[r2SCAN+rVV10] Si(110), with one H on each top Si atom, etch step (*Si)(*SiH)2SiF + HF(g) + NH3(g) → (*Si)(*SiH)SiF2 + *SiH2 + NH3(g) (HF breaking the Si-Si chain bond, with NH3 as the proton's relay), 1.25 nm² cell (remark: not checked against measurements): co-adsorption energy of both molecules before reaction (negative if bound) = -0.99 eV, reaction energy (from the separated reactants to the separated products) = -0.42 eV, reaction energy (from the separated reactants to the adsorbed products, before desorption) = -0.78 eV, desorption energy of the gaseous product = 0.36 eV
[HSE06-D3(BJ)//r2SCAN+rVV10 with a CCSD(T) cluster correction] β-Si₃N₄(0001) with OH and NH coverages of 6.0 and 6.0 nm⁻², etch step (*N)2(*NH)SiF + HF(g) + HF(g) → (*N)(*NH)SiF2 + *NH + HF(g) (HF breaking the Si-N back bond (to *N), with a second HF as the proton's relay), 1.50 nm² supercell (remark: not checked against measurements; the surface is metastable, as it has a lower form): co-adsorption energy of both molecules before reaction (negative if bound) = -0.80 eV, reaction energy (from the separated reactants to the separated products) = 0.06 eV, reaction energy (from the separated reactants to the adsorbed products, before desorption) = -0.16 eV
[rev-vdW-DF2//r2SCAN+rVV10] chlorinated (0001) face of α-phase Al₂O₃ with surface densities of 5.1 nm⁻² for terminal Cl and 5.1 nm⁻² for μ-OH, etch step *AlCl + *O + HF(g) + HF(g) → *AlCl-F + *O-H + HF(g) (HF splitting its H-F bond over AlCl and O, with a second HF as the proton's relay), 1.37 nm² supercell (remark: not checked against measurements): co-adsorption energy of both molecules before reaction (negative if bound) = -0.81 eV, reaction energy (from the separated reactants to the separated products) = -0.54 eV, reaction energy (from the separated reactants to the separated products, at the best site found) = -0.66 eV, reaction energy (from the separated reactants to the adsorbed products, before desorption) = -1.01 eV, desorption energy of the gaseous product = 0.47 eV
[RPBE//r2SCAN+rVV10] α-cristobalite SiO2(101) with 4.9 single silanols per nm², reaction O-SiHCl2* + H2O + H2O → O-SiHCl(OH)* + HCl + H2O (co-reactant's ligand exchange; following O-H* + SiHCl3 → O-SiHCl2* + HCl; the grafted Si is bonded to one O of the surface), 1.63 nm² cell (remark: not checked against measurements): co-adsorption energy of both molecules before reaction (negative if bound) = -0.49 eV, reaction energy (from the separated reactants to the separated products) = -0.12 eV, reaction energy (from the separated reactants to the separated products, at the best site found) = -0.24 eV, reaction energy (from the separated reactants to the adsorbed products, before desorption) = -0.53 eV, desorption energy of both gaseous products = 0.41 eV